Within DFT-r2SCAN, TiIn$_{2}$AlO$_{6}$ (R3) is found to have a density of states within about 0.2 eV of the Fermi energy of 0.435 states/eV per atom, an electron spin polarization in an energy window around E$_{F}$ of 94.40 % and a largest local spin magnetic moment μ$_{spin}$ of 0.783 μ_B. Within SevenNet-l3i5 (machine-learned potential), IrFeBi$_{2}$O$_{8}$ (Cmmm) (remark: without LO-TO splitting) is found to have an ω$_{max}$(Γ) of 588 1/cm. AsGaCl$_{6}$ (R-3) was studied in optB88-vdW, where its computed energy gap equals 1.94 eV. Within DFT-HSE06, Li$_{2}$HgSiS$_{2}$Se$_{2}$ (Fmm2) is found to have a bulk elastic modulus of 40 GPa. Within DFT-r2SCAN, K$_{4}$Li$_{2}$AlGaP$_{4}$ (I222) (at a pressure of 6 GPa) is found to have a computed minimum vertical band gap of 2.358 eV. Within DFT-PBEsol, Hf3Sn2 (P4/mbm) is found to have a bulk elastic modulus of 123 GPa. EuGe2P2 (R-3m) was studied in rev-vdW-DF2, where its density of states within about 0.2 eV of the Fermi energy equals 0.905 states/eV per atom, its electron spin polarization in an energy window around E$_{F}$ equals 93.75 % and its largest local spin magnetic moment μ$_{spin}$ equals 6.566 μ_B. Within TPSS, Ru$_{6}$Al$_{4}$SiGe (C2/m) (+1% uniaxial strain parallel to [100]) is found to have a volume per atom of 13.3 Å³ per atom. Within r2SCAN+rVV10, double perovskite Sr$_{2}$AlNbO$_{6}$ (+1.5% biaxial strain parallel to (111)) (remark: doubtful: the result may have an error that comes from the set-up or the analysis) is found to have an electron band mass of 0.96 m_0. Within DFT-PBEsol, B$_{6}$AlPSb$_{6}$ (Imm2) is found to have a heat of formation of 0.26 eV atom⁻¹. Cd$_{2}$Zn$_{3}$S$_{3}$Se$_{2}$ (R3m) was studied in SevenNet-l3i5 (machine-learned potential), where its heat of formation equals -0.70 eV atom⁻¹. Within PET-OMat-S (machine-learned potential), NaCuGa$_{2}$Te$_{4}$ (I-42m) (remark: without LO-TO splitting) is found to have an ω$_{max}$(Γ) of 205 1/cm. Within DFT-r2SCAN, TaMnIrNi (Pmmm) is found to have a density of states within about 0.2 eV of the Fermi energy of 0.502 states/eV per atom, an avg. Fermi velocity v$_{F}$ of 4.152 10⁵ m/s, an electron spin polarization in an energy window around E$_{F}$ of -75.22 % and a largest local spin magnetic moment μ$_{spin}$ of 3.172 μ_B. LaPt2Ga2 (P4/nmm) was studied in HSEsol, where its volume per atom equals 18.9 Å³ per atom. SnGe$_{2}$O$_{6}$ (P-31m) was studied in DFT-HSE06 (remark: doubtful: it includes the strain energy of another functional's geometry), where its heat of formation equals -1.72 eV atom⁻¹. Al$_{6}$P$_{4}$SbAs (C222) was studied in GW (G0W0 from r2SCAN), where its computed minimum vertical band gap equals 1.953 eV. Xe (Fm-3m) was studied in DFT (LDA), where its arithmetic mean of the Voigt and Reuss shear moduli equals 3.17 GPa, its polycrystalline Young's modulus (Hill) equals 8.13 GPa, its C11 equals 8.82 GPa, its C12 equals 4.94 GPa and its C44 equals 4.41 GPa. Within DFT-r2SCAN, HfVSb (I4/mmm) (+1% biaxial strain parallel to (110)) is found to have a volume per atom of 19.5 Å³ per atom. Within HSE03, TiTe5 (Cmmm) is found to have a largest local spin magnetic moment μ$_{spin}$ of 1.085 μ_B. C5H6N2Se4 (P-1) (at 6 GPa) was studied in HSE06+D3(BJ), where its computed energy gap equals 0.00 eV. HfTiVSe$_{6}$ (Cm) (+1.5% uniaxial strain parallel to [010]) was studied in rev-vdW-DF2, where its density of states within about 0.2 eV of the Fermi energy equals 0.554 states/eV per atom, its electron spin polarization in an energy window around E$_{F}$ equals 69.61 %, its largest local spin magnetic moment μ$_{spin}$ equals 1.145 μ_B, its strain-induced change in total energy equals 1.401 meV per atom and its uniaxial normal stress (compression negative) equals 1.393 GPa. Within DFT-PBEsol, Pt$_{2}$FeCo (Imm2) is found to have a magnetic moment of 1.37 μ_B/atom. Within MS0, Ce2O2Cl5 (Cmmm) is found to have a volume per atom of 27.0 Å³ per atom. Pd2AuTl (Pm-3m) was studied in PET-MAD-S 1.6 (machine-learned potential), where its heat of formation equals -0.18 eV atom⁻¹.